DFT results

Within r²SCAN, Sc8P4Se3 (C2/m) is found to have a mean atoms-in-molecules (AIM) basin volume for Sc of 13.0 Å3, a mean atoms-in-molecules (AIM) basin volume for P of 28.6 Å3 and a mean atoms-in-molecules (AIM) basin volume for Se of 28.9 Å3. Sr2Ag4Zn5 (Fmmm) was studied in r²SCAN, where its mean atoms-in-molecules (AIM) basin volume for Sr equals 19.8 Å3, its mean atoms-in-molecules (AIM) basin volume for Ag equals 23.4 Å3 and its mean atoms-in-molecules (AIM) basin volume for Zn equals 19.2 Å3. Sr2Au3Sn4Ge (P-4m2) was studied in r²SCAN, where its mean atoms-in-molecules (AIM) basin volume for Sr equals 20.7 Å3, its mean atoms-in-molecules (AIM) basin volume for Au equals 29.2 Å3, its mean atoms-in-molecules (AIM) basin volume for Sn equals 25.2 Å3 and its mean atoms-in-molecules (AIM) basin volume for Ge equals 24.2 Å3. Within r²SCAN, CeHSe (P63/mmc) is found to have a mean atoms-in-molecules (AIM) basin volume for Ce of 19.6 Å3, a mean atoms-in-molecules (AIM) basin volume for H of 8.1 Å3 and a mean atoms-in-molecules (AIM) basin volume for Se of 29.3 Å3.